Calculated properties

When a Cr_V center in hexagonal VB2 (1/8 substitution) is calculated with PBEsol, the electronic density of states near the Fermi level (within about 0.4 eV) is 0.403 states/eV per atom.
When the LaAu2GaSn (100) surface (space group P4/nmm) (thickness t = 4.5 Å) is calculated with optB88-vdW, the WF is 3.59 eV.
We ran HSE06 on Mn2Pt5Zn (space group Pbam) and found that its electronic density of states near the Fermi level (within about 0.4 eV) is 0.324 states/eV per atom, its degree of spin polarisation around E_F is 11.35 % and its highest spin magnetic moment among all atomic sites is 4.343 μB.
We ran rVV10 on Ta2Mo2S3Se5 (space group P3m1) and found that its electronic density of states near the Fermi level (within about 0.4 eV) is 0.401 states/eV per atom.
We ran r²SCAN on an Ag_Si center (site 1 of 2) in 4H-SiC (space group P63mc) (dopant: Ag, 6.25%) and found that its lattice parameter a is 3.096 Å, its cell parameter along the c axis is 10.21 Å, its mean dopant–neighbour distance over the 4 closest atoms is 2.136 Å and its relative change in mean atomic volume is 2.572 %.
We ran mBJ on LiBa3SrBi3O12 (space group R-3m) and found that its CBM effective mass is 0.46 m₀.
When Ta2CrCo (space group P4/mmm) is calculated with LDA, the calculated E_gap is 0.00 eV.
When a neutral Po vacancy in NiPo (space group P63/mmc) (32-atom cell, Ni-rich) is calculated with r²SCAN, the formation enthalpy is 1.65 eV.
We ran PBEsol on PbCdSn2Te4 (space group C2/m) and found that its formation enthalpy is -0.29 eV atom⁻¹.
When ordered In0.6Ga0.4P (space group C2) is calculated with r²SCAN, the formation enthalpy is -0.42 eV atom⁻¹.
When BaSrPd2Te2 (space group Pc) is calculated with MGGAC (remark: doubtful), the directionally averaged hole effective mass (harmonic mean) is 0.366 m₀.
We ran PBEsol on a Se_O center (5-fold site) in perovskite YVO3 (space group Pnma) (1/24 substitution) and found that its substitution energy E_sub is 5.71 eV.
When Al substituting for Sn (site 2 of 2) in ZrNbSn2S8 (space group Pm) (1 in 8) is calculated with rVV10 (remark: doubtful), the substitution energy E_sub is -1.38 eV.
We ran MACE-MPA-0 (machine-learned potential) on Hg8SeS3Te4 (space group C2) and found that its V/N is 32.5 A^3/atom.
We ran MS1 on a neutral Ni_Cu center in Ni3CuO (space group Pm-3m) (40-atom supercell, referenced to the pure elements) (remark: doubtful: it includes the strain energy of another functional's geometry) and found that its formation enthalpy is 0.05 eV.
We ran PBEsol on B substituting for C (next to 6 Hf) in Hf2Ta4C5 (space group C2/m) (1 in 15) and found that its substitution energy E_sub is 0.69 eV.